Simulation summary

[MACE-MPA-0 (machine-learned potential)] RuNb2N3 in I4/mmm, tetragonal (remark: doubtful: it relaxed to a cell whose proportions differ from the given one's by over 8%; without LO-TO splitting): ω_max(Γ) = 465 cm-1
[MACE-MPA-0 (machine-learned potential)] RhAl in Pm-3m, cubic, in the NiAl lattice (remark: without LO-TO splitting): ω_max(Γ) = 360 cm-1
[rigid-ion Morse (force field)] Ba2ZrSnO6 in P4/mmm, tetragonal (remark: without LO-TO splitting): ω_max(Γ) = 846 cm-1
[PBE] In2PAs in P-4m2, at 0.5 GPa (remark: without LO-TO splitting): ω_max(Γ) = 284 cm-1